Formula	System	Method	Remark	Result
TiN (100), bare	tricarbonyl(trimethylenemethane)ruthenium adsorbed on a full inhibitor layer of iodoethane (bound by EtI → C2H5* + I*; 1.7 per nm²), less one molecule per cell,, 1.78 nm² supercell	transition-state theory on optB88-vdW//r2SCAN+rVV10	not checked against measurements; a better pose may have been missed; its electronic state is in doubt; with estimated vibrations	activation energy for molecular desorption from the Arrhenius equation at 250 °C 1.16 eV; common logarithm of k_des in s⁻¹ for the molecularly adsorbed species leaving intact at 150 °C 5.6; common logarithm of k_des in s⁻¹ for the molecularly adsorbed species leaving intact at 250 °C 8.2; common logarithm of k_des in s⁻¹ for the molecularly adsorbed species leaving intact at 350 °C 10.0
clean (111) facet of Cu	reaction C5H7N2* + H2O → IMe + OH* at a full inhibitor layer of 1,3-dimethylimidazol-2-ylidene (bound by IMe → C5H7N2* + ½ H2; 3.4 per nm²), 1.48 nm² supercell	rev-vdW-DF2//r2SCAN+rVV10	r2SCAN+rVV10 missed its lab check on layers' densities and losses	E_a from the adsorbed state 0.90 eV; transition-state energy relative to the separated reactants 0.48 eV; ΔE_rxn (separated reactants → adsorbed products) -0.38 eV; ΔE_r for non-interacting reactants going to non-interacting products 0.49 eV; energy cost of desorbing the volatile by-product 0.88 eV
amorphous HfO2 bearing 6.7 fluorine atoms per square nanometer	tricarbonyl(trimethylenemethane)ruthenium adsorbed on a full inhibitor layer of aniline (bound by aniline → aniline*; 3.3 per nm²), 1.19 nm² supercell	r2SCAN+rVV10	one patch of a glass that a learned potential made; the slab has a lower form	shortest distance from the molecule's H to the surface's F 2.36 Å; h(Ru) of the precursor above the uppermost heavy atom of the unperturbed layer 2.0 Å; total Bader charge of the adsorbed molecule -0.01 e
clean (0001) facet of Ru	reaction Ru(tmm)(CO)3 → Ru(tmm)(CO)2* + CO* (Ru(tmm)(CO)3 = tricarbonyl(trimethylenemethane)ruthenium) at a full inhibitor layer of dichlorodimethylsilane (bound by SiMe2Cl2 → SiC2H5Cl2* + ½ H2; 2.5 per nm²), less one molecule per cell,, cell footprint 1.57 nm², gas pressure set to 10 Pa	transition-state theory on optB88-vdW//r2SCAN+rVV10	not checked against measurements; the inhibitors move aside, over an unknown barrier; with estimated vibrations	log10(k_−1/s⁻¹) for the reverse step at 250 °C 12.0; log10 of the reaction probability at 250 °C 0.0
amorphous SiO2 surface with an OH density of 4.1 nm⁻²	reaction O-H* + Ru(EtCp)2 → O-Ru(EtCp)* + EtCpH (Ru(EtCp)2 = bis(ethylcyclopentadienyl)ruthenium) at a full inhibitor layer of trimethoxy(propyl)silane (bound by Si(nPr)(OMe)3 + H* → SiC5H13O2* + CH4O; 2.8 per nm²), less one molecule per cell,, cell footprint 1.45 nm², gas pressure set to 10 Pa	transition-state theory on r2SCAN+rVV10	not checked against measurements; one patch of a glass that a learned potential made; the slab has a lower form; with estimated vibrations	log10 of the prefactor of desorption of the gaseous product in s⁻¹ at 250 °C 20.5
amorphous Al2O3 surface with an OH density of 7.2 nm⁻²	reaction O-[C6H12BO2]* + MoO2Cl2 → O-MoO2Cl* + [C6H12BO2]Cl at a full inhibitor layer of pinacolborane (bound by HBpin + H* → BC6H12O2* + H2; 2.7 per nm²), 1.11 nm² supercell	rev-vdW-DF2//r2SCAN+rVV10	not checked against measurements; one patch of a glass that a learned potential made; the slab has a lower form	ΔE_rxn (separated reactants → adsorbed products) 0.17 eV; ΔE_r for non-interacting reactants going to non-interacting products 0.53 eV
clean (110) facet of W	reaction Hf(NMe2)4 → Hf(NMe2)3* + NMe2* (Hf(NMe2)4 = tetrakis(dimethylamido)hafnium) at a full inhibitor layer of phenylphosphonic acid (bound by PhPO3H2 → PC6H6O3* + ½ H2; 2.0 per nm²), cell footprint 1.48 nm², gas pressure set to 10 Pa	transition-state theory on rev-vdW-DF2//r2SCAN+rVV10	not checked against measurements; from a constrained structure, not a true saddle; other bonds change too; with estimated vibrations	log10(net TOF / s⁻¹) at 150 °C, without competing reactions -25.6; log10(net TOF / s⁻¹) at 250 °C, without competing reactions -22.1; log10(net TOF / s⁻¹) at 350 °C, without competing reactions -19.6
OH-terminated wz-CoO(0001), 5.7 bridge-bonded OH per nm², a model for cobalt's native oxide	reaction Mo(cht)(CO)3 → C10H7MoO3* + H* (by C-H scission, and then H2O leaves to the gas, taking the surface's OH with it; Mo(cht)(CO)3 = tricarbonyl(cycloheptatriene)molybdenum), 1.40 nm² supercell	r2SCAN+rVV10	-	Bader charge of the reacting Co atom at the transition state 1.23 e; Bader charge of the reacting O atom at the transition state -1.22 e; Bader charge of the reacting C atom at the transition state -0.45 e; Bader charge of the reacting H atom at the transition state 0.43 e
hydroxylated rutile SnO2(110), with 4.7 terminal OH and 4.7 bridging OH per nm²	tetrakis(dimethylamido)hafnium adsorbed on a full inhibitor layer of (dimethylamino)trimethylsilane (bound by SiMe3(NMe2) + H* → SiC3H9* + C2H7N; 2.3 per nm²), 1.29 nm² supercell	r2SCAN+rVV10	sensitive to the slab's thickness	minimum interatomic distance between Hf of the adsorbed molecule and H of the inhibitor layer 3.00 Å; h(Hf) of the precursor above the uppermost heavy atom of the unperturbed layer 3.8 Å; total Bader charge of the adsorbed molecule 0.10 e